Computed values

Task: estimate the DD-r2SCAN result for an antimony dopant on an yttrium site in cubic yttria (on the Y site with 6 O neighbours at a mean 2.28 Å, net spin 0 μB at charge 0 and 1 μB at charge -1, in a metastable form at charge 0) (remark: one charge is never the lowest (negative U); the host also self-traps holes; such values missed their lab check).
Answer: vertical emission energy for recombination of a valence band hole with the defect in charge state -1 3.19 eV

Task: estimate the HSE06 on r2SCAN+rVV10 geometries result for HfO₂ + 6.25 at.% Ce (cation basis), orthorhombic Pbca, antipolar (clamped to the polar phase's (001) plane at +1% biaxial strain, in its own lowest orientation, one quasi-random Hf30Ce2O64 cell) (remark: not checked against measurements).
Answer: computed energy band gap (counting any defect levels) 4.1 eV

Q: What does harmonic transition-state theory on rev-vdW-DF2 give for the reaction Ni(iPr-amd)2* → Ni(iPr-amd)* + iPr-amd* on Ni/Si-terminated NiSi(111) precovered with 3.9 Cl per nm² (1.54 nm² cell, iPr-amd: N,N'-diisopropylacetamidinate) (remark: this method missed its lab check on clean surfaces' barriers; the surface itself rearranges; the layer rearranges into a higher form than its reference, and a lower one may exist; an adsorbed state may be short-lived; the saddle has no imaginary mode on a rigid slab; the search may have missed a lower arrangement of the layer; may be too fast, as any rise to the separated fragments isn't counted)?
A: The base-10 logarithm of the forward reaction rate constant in s⁻¹ at 200 °C is 6.7, the base-10 logarithm of the forward reaction rate constant in s⁻¹ at 300 °C is 7.4 and the base-10 logarithm of the forward reaction rate constant in s⁻¹ at 400 °C is 7.9.

Task: estimate the r2SCAN on HSE06 geometries result for a silicon dopant on a hafnium site neighboring a silicon dopant on a hafnium site in monoclinic hafnia (P2₁/c) (charge +1, spin 1/2, about C1 symmetry, nucleus: Si with 4 O at 1.65 to 1.71 Å, part of the defect, 3.2 Å from the atom with the most spin) (remark: the isotropic part lacks core polarization).
Answer: ²⁹Si isotropic hyperfine coupling constant 0.17 MHz and anisotropic ²⁹Si hyperfine constant b (A∥ = a + 2b) -0.27 MHz

Task: estimate the harmonic transition-state theory on r2SCAN+rVV10//rev-vdW-DF2 result for N₂O* → N₂* + O* on Ru(0001) with 3.1 Me-amd per nm² (1.59 nm² cell, Me-amd: N,N'-dimethylacetamidinate) (remark: the same calculation in rev-vdW-DF2 missed its lab check on clean surfaces' barriers; the saddle has no imaginary mode on a rigid slab; the saddle is mainly another motion than the bond's breaking).
Answer: base-10 logarithm of the forward reaction rate constant in s⁻¹ at 200 °C 10.2, base-10 logarithm of the forward reaction rate constant in s⁻¹ at 300 °C 10.7, base-10 logarithm of the forward reaction rate constant in s⁻¹ at 400 °C 11.0, base-10 logarithm of the per-site reverse rate constant in s⁻¹ at 300 °C and unit coverages -15.4 and log10 of the unblocked reaction probability per gas-surface encounter at 300 °C (no blocking by the layer) 0.0

Task: estimate the G0W0@ωB97X-D3(BJ)//ωB97X-D3(BJ) result for gaseous SeMePh (name: methyl(phenyl)selenium).
Answer: ionisation energy of occupied level 7, counted from the highest, degenerate levels grouped 12.7 eV, ionisation energy of occupied level 8, counted from the highest, degenerate levels grouped 13.6 eV, ionisation energy of occupied level 9, counted from the highest, degenerate levels grouped 14.5 eV, ionisation energy of occupied level 10, counted from the highest, degenerate levels grouped 14.9 eV, ionisation energy of occupied level 11, counted from the highest, degenerate levels grouped 15.0 eV and ionisation energy of occupied level 12, counted from the highest, degenerate levels grouped 15.3 eV

Task: estimate the r2SCAN ΔSCF on HSE06 geometries result for a Zn atom (bonded to 4 O at 1.90 to 2.12 Å; 4.5 Å from the defect's centre; 3.6 Å into the amorphous In3GaZn2O8 from the interface) at an O vacancy (charge 0; 1.1 Å into the amorphous In3GaZn2O8 from the interface) in a stack of Al₂O₃ on In₃GaZn₂O₈ (both amorphous) (remark: atoms' shifts narrowly missed their lab check; one small model of the interface; includes a wider rearrangement of the stack; atoms move off their sites).
Answer: Zn 2p chemical shift relative to the same atom in the absence of the defect -0.08 eV

Q: What does LAK on r2SCAN geometries give for a Ga atom (bonded to 4 O; 3.76 Å from the defect) at interstitial H (charge +1; as a hydroxyl; nearest metals Ga at 2.3 Å, Ga at 2.4 Å, Zn at 2.5 Å, Zn at 2.6 Å and Ga at 3.1 Å) in amorphous indium gallium zinc oxide with an atomic ratio of In:Ga:Zn = 1:4:1 (remark: such values missed their lab check; a learned potential made the glass)?
A: The ⁷¹Ga NMR quadrupolar coupling parameter C_Q is 9.9 MHz.